compound  symmetry  system  functional  electronic DOS in a window of about ±0.4 eV centered on the Fermi energy [states/eV per atom]  electron spin polarization in an energy window around EF [%]  net spin magnetic moment per cell [Bohr magnetons]  highest spin moment of any atom [Bohr magnetons]
gamma2-Mn5Al8  R3m  Co substituting for Mn (next to 6 Al and 6 Mn), 1 in 10  r²SCAN  0.492  -25.77  26.4  3.396